Calculated properties

We ran GGA-PBEsol on ZnBeSTe (space group Cm) ((001)-plane biaxial strain: +0.8%) and found that its harmonic average of the effective mass of holes over crystal directions is 0.314 m_e, its strain energy is 0.767 meV per atom and its average in-plane normal stress (+ tensile, − compressive) is 0.908 GPa.
When ordered W0.5Mo0.5S2 (space group P-6m2) ((0001)-plane biaxial strain: +3%) is calculated with DFT-LDA, the harmonic average of the effective mass of holes over crystal directions is 0.567 m_e.
When BaHfO2S (space group P4/mmm) (on the lattice of PbHfO2S) is calculated with GGA-PBEsol (remark: doubtful), the harmonic average of the effective mass of holes over crystal directions is 1.546 m_e.
When cubic potassium hexabromostannate(IV) (space group Fm-3m) (lattice parameters set to K2SeBr6 values) is calculated with r2SCAN+rVV10 (remark: doubtful), the harmonic average of the effective mass of holes over crystal directions is 1.133 m_e.
We ran GGA-PBEsol on Ca2MgH4P2O10 (space group P-1) (-1% biaxial strain in the (001) plane) and found that its harmonic average of the effective mass of holes over crystal directions is 2.801 m_e, its strain energy is 1.452 meV per atom and its average in-plane normal stress (+ tensile, − compressive) is -1.987 GPa.
We ran GGA-PBE on LaSb2FeO6 (space group R3) and found that its harmonic average of the effective mass of holes over crystal directions is 2.963 m_e and its largest local spin magnetic moment μ_spin is 3.896 μ_B.
We ran GGA-PBEsol on ordered AlSb0.75P0.25 (space group P-43m) (ε_[111] = +3%, uniaxial) and found that its harmonic average of the effective mass of holes over crystal directions is 0.189 m_e, its strain energy is 7.328 meV per atom and its tension-positive uniaxial stress is 2.959 GPa.
When In3PAs2 (space group I-4m2) is calculated with r²SCAN, the harmonic average of the effective mass of holes over crystal directions is 0.071 m_e, the G_Hill is 31.01 GPa, the polycrystalline Young's modulus (Hill) is 79.66 GPa, the elastic constant C11 is 109.9 GPa and the elastic constant C12 is 26.87 GPa.
When ordered In0.5Ga0.5S (space group R3m) is calculated with DFT-LDA, the harmonic average of the effective mass of holes over crystal directions is 0.259 m_e, the G_Hill is 21.66 GPa, the polycrystalline Young's modulus (Hill) is 54.51 GPa, the elastic constant C11 is 97.16 GPa and the elastic constant C12 is 30.24 GPa.
We ran mBJ on Al6GaP7 (space group Cm) and found that its harmonic average of the effective mass of holes over crystal directions is 0.399 m_e.
We ran DFT-LDA on InSc3YN5 (space group Cm) (under uniaxial strain of +3.6% in the [010] direction, other dimensions fixed) and found that its harmonic average of the effective mass of holes over crystal directions is 0.540 m_e, its strain energy is 17.80 meV per atom and its tension-positive uniaxial stress is 13.22 GPa.
When AlIn2ScO6 (space group R3) is calculated with GGA-PBEsol, the harmonic average of the effective mass of holes over crystal directions is 1.544 m_e, the G_Hill is 77.14 GPa, the polycrystalline Young's modulus (Hill) is 203.1 GPa, the elastic constant C11 is 321.1 GPa and the elastic constant C12 is 164.4 GPa.
We ran GGA-PBE on HfWO5 (space group Pmn21) (+2% biaxial strain in the (100) plane, other dimensions held) and found that its harmonic average of the effective mass of holes over crystal directions is 1.558 m_e, its strain energy is 11.92 meV per atom and its average in-plane normal stress (+ tensile, − compressive) is 6.620 GPa.
When Ge2ZnO3 (space group C2/m) is calculated with PBEsol+D3(BJ), the harmonic average of the effective mass of holes over crystal directions is 1.225 m_e.
When AlGa4InN6 (space group P3m1) (ε_[0001] = -2%, uniaxial) is calculated with MS2, the harmonic average of the effective mass of holes over crystal directions is 0.631 m_e.
When LaKO2 (space group R-3m) ((10-10)-plane biaxial strain: +3.6%) is calculated with TASK, the harmonic average of the effective mass of holes over crystal directions is 1.666 m_e.
We ran revTPSS on ZnMg2O3 (space group P-3m1) ((0001)-plane biaxial strain: +3%) (remark: doubtful) and found that its harmonic average of the effective mass of holes over crystal directions is 1.587 m_e.
When Mg2Cd2S3Te (space group P3m1) is calculated with optB88-vdW, the harmonic average of the effective mass of holes over crystal directions is 0.302 m_e.
We ran TPSS on Y2O3 (space group P-421c) (+1.6% biaxial strain in the (110) plane) (remark: doubtful) and found that its harmonic average of the effective mass of holes over crystal directions is 3.269 m_e.
When TiHfSr2O6 (space group I4/m) is calculated with r2SCAN+rVV10 (remark: doubtful), the harmonic average of the effective mass of holes over crystal directions is 1.905 m_e.
When delafossite silver aluminium oxide (space group R-3m) is calculated with GGA-PBE (remark: doubtful), the harmonic average of the effective mass of holes over crystal directions is 1.307 m_e.
We ran PBE+D3(BJ) on Al5PAs2Sb2 (space group Cm) (ε_[001] = +2.4%, uniaxial) (remark: doubtful) and found that its harmonic average of the effective mass of holes over crystal directions is 0.337 m_e.
When AlIn2P2As (space group Imm2) is calculated with DFT-LDA, the harmonic average of the effective mass of holes over crystal directions is 0.165 m_e.
We ran PBEsol+D3(BJ) on InF3 (indium trifluoride) (space group R-3c) (remark: doubtful) and found that its harmonic average of the effective mass of holes over crystal directions is 3.026 m_e.